HfSiTe (P4/nmm), on the lattice of HfSiSe by PET-MAD-S 1.6 (machine-learned potential) -> C44 115.7 GPa, VRH Poisson's ratio 0.265, longitudinal acoustic velocity (polycrystalline average) 4.932 km/s, transverse elastic wave velocity in the polycrystal 2.788 km/s, θD from the mean sound velocity 349.3 K
Mg2Y2Pt3 (R-3m, no. 166) by PET-OMat-S (machine-learned potential) -> C44 25.27 GPa, VRH Poisson's ratio 0.368, longitudinal acoustic velocity (polycrystalline average) 3.615 km/s, transverse elastic wave velocity in the polycrystal 1.651 km/s, θD from the mean sound velocity 200.4 K
NiPbF6 (R-3, no. 148) by PBEsol -> C44 42.98 GPa, maximum spin magnetic moment on a single atom 1.625 μ_B, VRH Poisson's ratio 0.171, longitudinal acoustic velocity (polycrystalline average) 3.287 km/s, transverse elastic wave velocity in the polycrystal 2.071 km/s, θD from the mean sound velocity 285.2 K
HfTiSi (P4/nmm, no. 129) by MACE-MPA-0 (machine-learned potential) -> C44 57.76 GPa, VRH Poisson's ratio 0.312
Ba2Ag3Se2S2 (I4/mmm, no. 139) by PET-MAD-S 1.6 (machine-learned potential) -> C44 16.48 GPa, VRH Poisson's ratio 0.305, longitudinal acoustic velocity (polycrystalline average) 3.442 km/s, transverse elastic wave velocity in the polycrystal 1.822 km/s, θD from the mean sound velocity 206.4 K
Fe2InSe2 (I4/mmm, no. 139) by PET-OMat-S (machine-learned potential) -> C44 19.29 GPa, VRH Poisson's ratio 0.189, longitudinal acoustic velocity (polycrystalline average) 2.705 km/s, transverse elastic wave velocity in the polycrystal 1.675 km/s, θD from the mean sound velocity 201.0 K
Ca4S3 (R-3m, no. 166) by PET-OMat-S (machine-learned potential) -> C44 24.99 GPa, VRH Poisson's ratio 0.226, longitudinal acoustic velocity (polycrystalline average) 5.794 km/s, transverse elastic wave velocity in the polycrystal 3.447 km/s, θD from the mean sound velocity 382.3 K
InGa5P2As4 (P3m1) by MACE-MPA-0 (machine-learned potential) -> C44 26.96 GPa, VRH Poisson's ratio 0.290, theoretical Vickers hardness (Hv, empirical model) 4.880 GPa, longitudinal acoustic velocity (polycrystalline average) 4.765 km/s, transverse elastic wave velocity in the polycrystal 2.592 km/s, θD from the mean sound velocity 299.6 K
Fe3MnNi12 (P4/mmm) by PET-OMat-S (machine-learned potential) -> C44 133.9 GPa, VRH Poisson's ratio 0.262, longitudinal acoustic velocity (polycrystalline average) 5.800 km/s, transverse elastic wave velocity in the polycrystal 3.295 km/s, θD from the mean sound velocity 489.1 K
Fe2Co2Si (R-3m, no. 166) by PET-OMat-S (machine-learned potential) -> C44 81.50 GPa, VRH Poisson's ratio 0.300, longitudinal acoustic velocity (polycrystalline average) 6.323 km/s, transverse elastic wave velocity in the polycrystal 3.378 km/s, θD from the mean sound velocity 503.6 K
MgNi8 (I4/mmm, no. 139) by MACE-MPA-0 (machine-learned potential) -> C44 111.4 GPa, VRH Poisson's ratio 0.299, longitudinal acoustic velocity (polycrystalline average) 5.706 km/s, transverse elastic wave velocity in the polycrystal 3.055 km/s, θD from the mean sound velocity 450.9 K
LiSr2CuO4 (P4/mmm) by PBEsol -> C44 50.01 GPa, VRH Poisson's ratio 0.264, longitudinal acoustic velocity (polycrystalline average) 5.989 km/s, transverse elastic wave velocity in the polycrystal 3.392 km/s, θD from the mean sound velocity 478.1 K
MnIr2Sn4 (R-3m, no. 166), on the lattice of MnIr2Al4 by MACE-MPA-0 (machine-learned potential) -> C44 48.62 GPa, VRH Poisson's ratio 0.426, longitudinal acoustic velocity (polycrystalline average) 5.489 km/s, transverse elastic wave velocity in the polycrystal 1.965 km/s, θD from the mean sound velocity 269.2 K
LiCa2CuO4 (P4/mmm) by PBEsol -> C44 37.58 GPa, VRH Poisson's ratio 0.268, longitudinal acoustic velocity (polycrystalline average) 7.075 km/s, transverse elastic wave velocity in the polycrystal 3.983 km/s, θD from the mean sound velocity 587.7 K
IrCo4Al2 (R3m, no. 160) by MACE-MPA-0 (machine-learned potential) -> C44 75.97 GPa, VRH Poisson's ratio 0.301, longitudinal acoustic velocity (polycrystalline average) 5.629 km/s, transverse elastic wave velocity in the polycrystal 3.002 km/s, θD from the mean sound velocity 430.1 K
Pd2Au2Al (I4/mmm, no. 139) by PET-OMat-S (machine-learned potential) -> C44 49.34 GPa, VRH Poisson's ratio 0.394, longitudinal acoustic velocity (polycrystalline average) 3.755 km/s, transverse elastic wave velocity in the polycrystal 1.570 km/s, θD from the mean sound velocity 209.8 K
FeCo2Ni9 (P4/mmm, no. 123) by EAM (force field) -> C44 119.0 GPa, VRH Poisson's ratio 0.308, longitudinal acoustic velocity (polycrystalline average) 5.586 km/s, transverse elastic wave velocity in the polycrystal 2.944 km/s, θD from the mean sound velocity 440.7 K
Zn2SeTe (R3m, no. 160) by Stillinger-Weber (force field) -> C44 23.95 GPa, VRH Poisson's ratio 0.320, longitudinal acoustic velocity (polycrystalline average) 4.558 km/s, transverse elastic wave velocity in the polycrystal 2.343 km/s, θD from the mean sound velocity 265.1 K
Pd6Ge2Si (P-62m, no. 189) by PET-OMat-S (machine-learned potential) -> C44 75.44 GPa, VRH Poisson's ratio 0.370, longitudinal acoustic velocity (polycrystalline average) 4.633 km/s, transverse elastic wave velocity in the polycrystal 2.106 km/s, θD from the mean sound velocity 286.5 K
Ni2CuIn2 (P3m1, no. 156) by PET-OMat-S (machine-learned potential) -> C44 26.05 GPa, VRH Poisson's ratio 0.368, longitudinal acoustic velocity (polycrystalline average) 4.138 km/s, transverse elastic wave velocity in the polycrystal 1.893 km/s, θD from the mean sound velocity 250.2 K
NaHg2GaO4 (I-42m, no. 121) by MACE-MPA-0 (machine-learned potential) -> C44 31.57 GPa, VRH Poisson's ratio 0.379, longitudinal acoustic velocity (polycrystalline average) 3.604 km/s, transverse elastic wave velocity in the polycrystal 1.591 km/s, θD from the mean sound velocity 211.8 K
NaCd2InS4 (I-42m), on the lattice of AgCd2InS4 by PET-MAD-S 1.6+D3(BJ) (machine-learned potential) -> C44 15.45 GPa, VRH Poisson's ratio 0.428, longitudinal acoustic velocity (polycrystalline average) 4.194 km/s, transverse elastic wave velocity in the polycrystal 1.491 km/s, θD from the mean sound velocity 173.4 K
FeRhPd2 (P4/mmm, no. 123), on the lattice of FeRhNi2 by PET-OMat-S (machine-learned potential) -> C44 222.9 GPa, VRH Poisson's ratio 0.342, longitudinal acoustic velocity (polycrystalline average) 7.022 km/s, transverse elastic wave velocity in the polycrystal 3.440 km/s, θD from the mean sound velocity 501.4 K
Co8Cu (I4/mmm) by PET-OMat-S (machine-learned potential) -> C44 128.2 GPa, VRH Poisson's ratio 0.290, longitudinal acoustic velocity (polycrystalline average) 5.638 km/s, transverse elastic wave velocity in the polycrystal 3.065 km/s, θD from the mean sound velocity 458.6 K